{"compound": "Pd3PtCd2", "space_group": "P4/mmm", "method": "WC", "theoretical band gap [eV]": 0.00}
{"compound": "tetragonal AgPtY₂", "space_group": "P4/mmm", "method": "r2SCAN+SOC", "remark": "doubtful", "density of states within about 0.2 eV of the Fermi level [states/eV per atom]": 0.613}
{"compound": "tetragonal Ba₂NiO₄", "space_group": "I4/mmm", "system": "(001) slab, 19.3 Å thick film", "method": "WC", "work function [eV]": 2.57}
{"compound": "monoclinic AgCu₃Pt₆Ti₂", "space_group": "Cm", "method": "rev-vdW-DF2", "theoretical band gap [eV]": 0.00}
{"compound": "orthorhombic AuBiCs₂", "space_group": "Cmcm", "system": "tellurium dopant on a bismuth site, 1 in every 8 substituted", "method": "DFT (r2SCAN)", "remark": "doubtful: the moment doesn't fit the electron count, so bands are partly filled on this k-mesh", "net spin moment of the cell [μB]": 0.734, "largest spin moment on one atom [μB]": 0.075}
{"compound": "MoWS3", "space_group": "Pm", "method": "DFT (r2SCAN)", "volume [Å³ per atom]": 16.7}
{"compound": "trigonal C₄NbTa₄Ti₃", "space_group": "P3m1", "method": "DFT (r2SCAN)", "lattice constant a [Å]": 3.091, "lattice constant c [Å]": 19.73}
{"compound": "Ta2AlO6", "space_group": "P42/mnm", "system": "(100) surface, 9.3 Å film", "method": "hybrid DFT (HSE06)", "theoretical smallest direct gap [eV]": 1.826}
{"compound": "rhombohedral In₃Se", "space_group": "R3̄m", "method": "SevenNet-l3i5 (machine-learned potential)", "remark": "doubtful: it relaxed to a cell whose proportions differ from the given one's by over 8%", "formation energy [eV per atom]": -0.22}
{"compound": "hexagonal AsNTi₂", "space_group": "P6₃/mmc", "system": "bismuth dopant on a titanium site, 1 in every 16 substituted", "method": "hybrid DFT (HSE06)", "density of states within about 0.4 eV of the Fermi level [states/eV per atom]": 0.310}
{"compound": "Ba3RaF8", "space_group": "Pm-3m", "method": "hybrid DFT (HSE06)", "theoretical band gap [eV]": 8.31}
{"compound": "tialite (Al₂O₅Ti)", "system": "lithium dopant on an aluminum site, 1 in every 12 substituted", "method": "DFT-PBEsol", "remark": "doubtful: the moment doesn't fit the electron count, so bands are partly filled on this k-mesh", "net spin moment of the cell [μB]": 1.091, "largest spin moment on one atom [μB]": 0.439}
{"compound": "orthorhombic FeSi₂", "method": "PBEsol+DMFT", "largest lasting moment of a d shell in the paramagnet [μB]": 0.062, "largest instantaneous moment of a d shell [μB]": 1.554}
{"compound": "tetragonal Co₈Fe", "space_group": "I4/mmm", "system": "(100) slab, 3.7 Å thick film", "method": "PBEsol+DMFT", "largest lasting moment of a d shell in the paramagnet [μB]": 1.814, "largest instantaneous moment of a d shell [μB]": 2.378, "mass enhancement of the quasiparticles": 3.224}
{"compound": "orthorhombic NbNiTa", "space_group": "Fddd", "system": "(100) slab, 7.5 Å thick film", "method": "DFT (r2SCAN)", "work function [eV]": 4.33}
{"compound": "TaW3Mo", "space_group": "Fmm2", "method": "hybrid DFT (HSE06)", "volume [Å³ per atom]": 16.1}
{"compound": "monoclinic Cd₆MgTe₇", "space_group": "Cm", "method": "DFT (r2SCAN)", "lattice constant a [Å]": 8.014, "lattice constant b [Å]": 32.39, "lattice constant c [Å]": 4.631}
{"compound": "tetragonal NiRh₅", "space_group": "P4/mmm", "method": "DFT-PBEsol", "volume [Å³ per atom]": 13.0}
{"compound": "Sr4Bi2O", "space_group": "I4/mmm", "method": "PBEsol+D3(BJ)", "hole mass (harmonic mean over directions) [m_e]": 0.161}
{"compound": "triclinic Ag₃Br₂Cl₂", "space_group": "P1̄", "system": "(100) slab, 7.8 Å thick film", "method": "DFT-PBEsol", "electron affinity [eV]": 6.03}
{"compound": "Mg2CdN2", "space_group": "I4/mmm", "method": "PET-OMAD-S (machine-learned potential)", "remark": "without LO-TO splitting", "highest zone-center phonon frequency [cm⁻¹]": 627}
{"compound": "tetragonal CN₂NbZr₂", "space_group": "I4/mmm", "system": "(110) slab, 9.0 Å thick film", "method": "r2SCAN+rVV10", "work function [eV]": 2.56}
{"compound": "rhombohedral CMgN₂", "space_group": "R3̄m", "system": "manganese dopant on a magnesium site, 1 in every 8 substituted", "method": "DFT (r2SCAN)", "lattice constant a [Å]": 3.272, "lattice constant c [Å]": 14.15, "mean distance from the doped site to its 6 nearest neighbours [Å]": 2.231, "change in volume per atom [%]": 0.669}
{"compound": "monoclinic Br₆CaSn₂", "space_group": "C2/m", "system": "nanosheet, 1L", "method": "hybrid DFT (HSE06)", "mean electron effective mass [electron masses]": 0.44}